First-principles data

formula & space group & case & method & remark & total energy with respect to the P1 structure [meV per atom] \\
\hline
Al1 Sb1 & - & - & DFT (PBEsol) & - & -196.5 \\
alpha-quartz SiO$_2$ & P3$_2$21, no. 154 & - & PBE+D3(BJ) & doubtful: it includes the strain energy of another functional's geometry & -74.28 \\
GeSi7 & P-43m & - & Tersoff (force field) & - & -0.20 \\
O3 W1 & Pm$\bar{3}$m, no. 221 & - & rSCAN & doubtful: it includes the strain energy of another functional's geometry & -21.34 \\
rhombohedral KIO3 & R3m & started as R3m & DFT (PBE) & - & 5.61 \\